Calculated properties

Task: estimate the DFT-PBEsol result for the Mo5Ta3(100) surface (I4/mmm) (11.2 Å slab) (remark: doubtful).
Answer: density of states within about 0.2 eV of the Fermi level 0.729 states/eV per atom

Q: What does DFT-HSE06 give for the Sn4NiPd2(10-11) surface (R-3m) (3.6 Å slab) (remark: doubtful)?
A: The density of states within about 0.2 eV of the Fermi level is 0.500 states/eV per atom.

Task: estimate the DFT-r2SCAN result for the (100) surface of PdAuAg (C2) (6.9 Å film).
Answer: density of states within about 0.2 eV of the Fermi level 0.382 states/eV per atom

Q: What does DFT-HSE06 give for the Pt2TaMg(110) surface (P4/mmm) (10.1 Å slab) (remark: doubtful)?
A: The density of states within about 0.2 eV of the Fermi level is 0.429 states/eV per atom.

Q: What does DFT-r2SCAN give for a (001)-cut slab of Al3Ga2Zr (approximately 12 Å thick, indexed in the ordered unit cell, with Ge on the outermost Al sites)?
A: The density of states within about 0.2 eV of the Fermi level is 0.388 states/eV per atom.

Q: What does DFT-HSE06 give for the InTi2N(11-20) surface (R-3m) (9.2 Å slab)?
A: The density of states within about 0.2 eV of the Fermi level is 0.387 states/eV per atom.

Task: estimate the DFT-PBEsol result for the Ga4Nb2Ti(101) surface (I4/mmm) (8.4 Å slab).
Answer: density of states within about 0.2 eV of the Fermi level 0.665 states/eV per atom

Q: What does SCAN+rVV10 give for a (100)-cut slab of Al7Mg2Ca3 (thickness ≈ 14 Å, indices referred to the ordered cell) (remark: doubtful: a label or description may not fit the structure that was computed)?
A: The density of states within about 0.2 eV of the Fermi level is 0.399 states/eV per atom.

Task: estimate the HSE03 result for the Pt2BaSb2(110) surface (C2/m) (14.3 Å slab).
Answer: density of states within about 0.2 eV of the Fermi level 0.401 states/eV per atom

Task: estimate the DFT-r2SCAN result for a (100) film of MnCoSn4 (about 10 Å thick).
Answer: density of states within about 0.2 eV of the Fermi level 0.578 states/eV per atom, spin polarisation near the Fermi level -27.93 % and largest spin moment on one atom 3.975 μB

Task: estimate the DFT-r2SCAN result for the Zn2ZrSb(100) surface (I-4m2) (7.9 Å slab).
Answer: density of states within about 0.2 eV of the Fermi level 0.515 states/eV per atom

Task: estimate the AM05 result for the (10-10) surface of Ti3Cu4Si2 (P-62m) (10.5 Å film).
Answer: density of states within about 0.2 eV of the Fermi level 0.630 states/eV per atom

Q: What does DFT-HSE06 give for the AuV8(101) surface (I4/mmm) (11.6 Å slab)?
A: The density of states within about 0.2 eV of the Fermi level is 0.778 states/eV per atom.

Q: What does HSEsol give for Rh2AgGa2 (P4/mbm)?
A: The density of states within about 0.2 eV of the Fermi level is 0.299 states/eV per atom.

Task: estimate the DFT-r2SCAN result for the Mo3Nb2(0001) surface (R-3m) (9.2 Å slab).
Answer: density of states within about 0.2 eV of the Fermi level 0.966 states/eV per atom

Q: What does SOGGA give for the (110) surface of MgZr2Ti (P4/mmm) (8.5 Å film)?
A: The density of states within about 0.2 eV of the Fermi level is 1.355 states/eV per atom.

Q: What does DFT-HSE06 give for the AuBaGe(11-20) surface (P-6m2) (4.4 Å slab)?
A: The density of states within about 0.2 eV of the Fermi level is 0.957 states/eV per atom.

Q: What does DFT-r2SCAN give for Ru5TiSi4 (P4/mmm)?
A: The density of states within about 0.2 eV of the Fermi level is 0.216 states/eV per atom.

Task: estimate the DFT-PBEsol result for the AuCa2Sr(110) surface (P4mm) (5.3 Å slab).
Answer: density of states within about 0.2 eV of the Fermi level 1.018 states/eV per atom

Q: What does DFT-HSE06 give for the (11-20) surface of Ba2Pt6SiAs (R-3m) (6.7 Å film)?
A: The density of states within about 0.2 eV of the Fermi level is 0.399 states/eV per atom.

Q: What does DFT-r2SCAN give for the ZnPd6Si(100) surface (I4/mmm) (4.0 Å slab) (remark: doubtful)?
A: The density of states within about 0.2 eV of the Fermi level is 0.471 states/eV per atom.

Q: What does r2SCAN+SOC give for the HgSnS2(010) surface (P-1) (10.4 Å slab)?
A: The density of states within about 0.2 eV of the Fermi level is 0.381 states/eV per atom.

Task: estimate the DFT-PBEsol result for the (11-20) surface of CrZrCN (R3m) (7.9 Å film) (remark: not the ground state; doubtful).
Answer: density of states within about 0.2 eV of the Fermi level 0.488 states/eV per atom, spin polarisation near the Fermi level 5.62 % and largest spin moment on one atom 1.503 μB

Task: estimate the DFT-r2SCAN result for a (100)-cut slab of PdMgCa (t ≈ 14 Å, outermost Mg atoms replaced with In) (remark: doubtful).
Answer: density of states within about 0.2 eV of the Fermi level 0.401 states/eV per atom